Simulation summary

1. LaAs (F-43m), at 1 GPa: MACE-MPA-0 (machine-learned potential) relative enthalpy (rocksalt structure taken as zero) 562.0 meV/atom